Within SevenNet-0 (machine-learned potential), a Ti2Ni(100) slab (space group I4/mcm) (11.9 Å thick) is found to have a γ_surf of 2.04 J/m2.

The (010) surface of InGaAlSb3 (space group Amm2) (8.7 Å film) was studied in PET-OMat-S (machine-learned potential), where its γ_surf equals 0.27 J/m2.